Computed values

the gas-phase dissociative ionization e⁻ + Si(CF3)Cl3 → SiCl3 + CF3⁺ + 2 e⁻ by ωB97M-V//ωB97X-D3(BJ) (remark: not checked against measurements) -> thermodynamic threshold (T = 0 K) 12.63 eV
reaction SiHF2(g) + e⁻ → SiF2⁻(g) + H(g) by PBE0-D3(BJ)//ωB97X-D3(BJ) (remark: not checked against measurements) -> thermodynamic threshold (T = 0 K) 1.37 eV
gas-phase dissociative ionization e⁻ + RhMe(CO)2 → RhMe(CO) + CO⁺ + 2 e⁻ by r2SCAN-D4//ωB97X-D3(BJ) (remark: not checked against measurements) -> thermodynamic threshold (T = 0 K) 15.58 eV
gas-phase ion-pair formation e⁻ + Si(OMe)3(OPh) → Si(OMe)2(OPh)⁺ + OCH3⁻ + e⁻ by r2SCAN-D4//ωB97X-D3(BJ) (remark: not checked against measurements) -> thermodynamic threshold (T = 0 K) 9.89 eV
the gas-phase dissociative electron attachment e⁻ + SiMe3(OEt) → SiMe3 + OEt⁻ by CCSD(T)//ωB97X-D3(BJ) (remark: not checked against measurements) -> thermodynamic threshold (T = 0 K) 3.46 eV
the gas-phase dissociative electron attachment e⁻ + SiMe3(CF3) → SiMe3 + CF3⁻ by ωB97M-V//ωB97X-D3(BJ) (remark: not checked against measurements) -> thermodynamic threshold (T = 0 K) 2.32 eV
dissociative electron attachment to gas-phase Ga(O2CH)2 yielding rearranged Ga(O2CH)⁻ and O2CH by CCSD(T)//ωB97X-D3(BJ) (remark: not checked against measurements) -> thermodynamic threshold (T = 0 K) 2.38 eV
reaction TaF5(CO)(g) + e⁻ → TaF4(CO)⁻(g) + F(g) by PBE0-D3(BJ)//ωB97X-D3(BJ) (remark: not checked against measurements) -> thermodynamic threshold (T = 0 K) 3.32 eV
dissociative electron attachment to gas-phase AsOI2 yielding I⁻ and AsOI by B2GP-PLYP-D3(BJ)//ωB97X-D3(BJ) (remark: not checked against measurements) -> thermodynamic threshold (T = 0 K) -2.59 eV
gas-phase dissociative ionization e⁻ + RuCp(allyl) → RuCp⁺ + allyl + 2 e⁻ by r2SCAN-D4//ωB97X-D3(BJ) (remark: not checked against measurements) -> thermodynamic threshold (T = 0 K) 9.60 eV
gas-phase electron-impact ion-pair formation CH2ClCH2Cl + e⁻ → CH2Cl⁺ + CH2Cl⁻ + e⁻, parent molecule: 1,2-dichloroethane by PBE0-D3(BJ)//ωB97X-D3(BJ) (remark: not checked against measurements) -> thermodynamic threshold (T = 0 K) 11.91 eV
gas-phase ion-pair process e⁻ + B(NCO)3 → B(NCO)2⁺ + NCO⁻ + e⁻ by PBE0-D3(BJ)//ωB97X-D3(BJ) (remark: not checked against measurements) -> thermodynamic threshold (T = 0 K) 8.84 eV